Fe1 I1 Ni1 O6 in P4₂nm, #102 | r²SCAN+U | magnetization M: 0.33 μ_B/atom
CdCl2-type ZnBr₂ | DFT (r2SCAN) | density: 4.71 g/cm³ | energy above the lowest-energy combination of other phases: 66 meV per atom | cohesive energy of the solid: 2.36 eV atom⁻¹; vs measured: cohesive energy = 162.6 kcal/mol (CdCl2 type); ZnBr2 (rhombic): density = 4.219 g/cm³ (277 K)
Co3 Si1 Ti2 in P6₃/mmc, #194 | DFT (r2SCAN) | largest local moment: 0.09 Bohr magnetons | magnetic polarization J: 0.02 T | Fermi-level spin polarization magnitude: 10 % | lowest energy among non-FM spin configurations, referenced to FM: 0.0 meV per magnetic atom
Ni1 Sb2 in Pa3̄, #205 | r²SCAN+rVV10 | ΔEf: -0.17 eV atom⁻¹; vs measured: Ni1 Sb2 (ε, Pnnm): formation enthalpy = -74.1 kJ/mol